Calculated properties

| formula | case | functional | remark | result |
|---|---|---|---|---|
| an As vacancy near the interface of Al2O3 on As-terminated In0.5Ga0.5As(001) | 9.7 Å into the In0.5Ga0.5As from interface 1, the upper As-terminated (001) face of In0.5Ga0.5As against Al2O3, at a site bonded to 2 Ga + 2 In | hybrid DFT (HSE06) | one site in one model; this method missed its lab check | isotropic Ga-69 hyperfine coupling of the atom with the most spin (charge state 0) 1851.1 MHz |
| H-decorated V_N near the interface between HfO2 and GaN(0001) | 1.5 Å from the HfO2/Ga-face GaN(0001) interface (interface 1), on the GaN side | hybrid DFT (HSE06) | one site in one model; its depth differs with its charge; this method missed its lab check | isotropic Ga-69 hyperfine coupling of the atom with the most spin (charge state -1) 1037.4 MHz |